DFT results

RPBE ΔSCF on r2SCAN+rVV10 geometries predicts that a surface Ru atom (bonded to 6 Al and 4 Ru, and to Br of the adsorbate; 0.1 Å above the adsorbate-free surface's top heavy atom; one of 2 alike) beside reacted HBr (split into Br (on Al and Ru) and H (on Ru)) on bare RuAl(110) surface (adsorption density 1.00 nm⁻²) (remark: its lab check passed, but had no case like this; other products may be lower) has a Ru 3d5/2 core-level shift with respect to the substrate line of 0.01 eV.